amorphous 3:1:2 indium-gallium-zinc oxide, metal with a share of the trapped electrons at an O vacancy holding one H (charge -1; with two electrons trapped on metals) / LAK on r2SCAN geometries (remark: such values missed their lab check, which had only other elements; a learned potential made the glass; most sites may ionize in a larger cell; some sites aren't minima in HSE06; some sites include a lasting rearrangement of the glass; most sites are probably less stable than at charge +1) / site-averaged ¹¹⁵In quadrupolar coupling magnitude abs(C_Q) over 4 sites bonded to 4 O and 1 H 269 MHz / mean magnitude of the ¹¹⁵In quadrupolar coupling constant C_Q over the 7 sites coordinated by 5 O 245 MHz